Computed values

Crystal; Space group; System; Theory; Remark; Isotropic ⁴⁵Sc hyperfine coupling a [MHz]; Axial ⁴⁵Sc hyperfine coupling b (A∥ = a + 2b) [MHz]
monoclinic hafnia; P21/c, #14; scandium dopant on a hafnium site, charge +1, spin 1, about C1 symmetry, nucleus: Sc with 7 O at 2.11 to 2.21 Å, part of the defect, 2.16 Å from the atom with the most spin; r2SCAN on HSE06 geometries; "transition-metal guests' couplings missed their lab check; a lower, rearranged state exists"; -13.7; 0.41